Computed values

With HSE06, we obtain for intermetallic BaLaZn4 in P6/mmm a minimum optical phonon frequency ω_min at the Γ point (imaginary modes negative) of 41.16 1/cm.
With PET-OMat-S (machine-learned potential), we obtain for intermetallic MgZn3Zr4Rh4 in I4mm a minimum optical phonon frequency ω_min at the Γ point (imaginary modes negative) of 69.78 1/cm.
Calculations on GaAl2NP2 in Imm2 (pressurized to 1.5 GPa) with r2SCAN yield a minimum optical phonon frequency ω_min at the Γ point (imaginary modes negative) of 145.9 1/cm, a lattice thermal conductivity (κxx + κyy + κzz)/3 at room temperature of 29.33 W m-1 K-1 and a mean phonon thermal conductivity κph at room temperature, excluding phonon-isotope scattering of 29.92 W m-1 K-1.
With PET-OMat-S (machine-learned potential), we obtain for In3GaPSb3 in R3m a minimum optical phonon frequency ω_min at the Γ point (imaginary modes negative) of 25.86 1/cm.
Calculations on Al3PAs2 in P3m1 (pressurized to 6 GPa) with r2SCAN yield a minimum optical phonon frequency ω_min at the Γ point (imaginary modes negative) of 67.53 1/cm, a lattice thermal conductivity (κxx + κyy + κzz)/3 at room temperature of 62.56 W m-1 K-1, a κ_lat ⊥ c at room temperature of 67.77 W m-1 K-1, a κph ∥ c at room temperature of 52.13 W m-1 K-1 and a mean phonon thermal conductivity κph at room temperature, excluding phonon-isotope scattering of 62.56 W m-1 K-1.
Calculations on intermetallic Pd3In in P63/mmc with PET-MAD-S 1.6 (machine-learned potential) yield a minimum optical phonon frequency ω_min at the Γ point (imaginary modes negative) of 55.60 1/cm.
With WC, we obtain for ordered Ba0.5Ca0.5S in R-3m (+0.8% isotropic strain within the (0001) plane) a minimum optical phonon frequency ω_min at the Γ point (imaginary modes negative) of 109.8 1/cm.
Calculations on intermetallic Ti4NbCo in P4/mmm (+6.75% shear deformation between [001] and [100]) with MACE-MPA-0 (machine-learned potential) yield a minimum optical phonon frequency ω_min at the Γ point (imaginary modes negative) of 67.70 1/cm.
With MACE-MPA-0 (machine-learned potential), we obtain for the sodium hafnium tungsten oxide Na2HfWO6 in R-3 a minimum optical phonon frequency ω_min at the Γ point (imaginary modes negative) of 39.79 1/cm.
With r2SCAN, we obtain for Mg4HgS5 in R3m a minimum optical phonon frequency ω_min at the Γ point (imaginary modes negative) of 27.28 1/cm, a lattice thermal conductivity (κxx + κyy + κzz)/3 at room temperature of 6.134 W m-1 K-1, a κ_lat ⊥ c at room temperature of 8.723 W m-1 K-1 and a mean phonon thermal conductivity κph at room temperature, excluding phonon-isotope scattering of 6.352 W m-1 K-1.
Calculations on the lithium silver chloride Li2AgCl3 in Immm with r2SCAN yield a minimum optical phonon frequency ω_min at the Γ point (imaginary modes negative) of -95.43 1/cm.
With HSE06, we obtain for In4Co4BiSb3 in P-43m a minimum optical phonon frequency ω_min at the Γ point (imaginary modes negative) of 63.24 1/cm.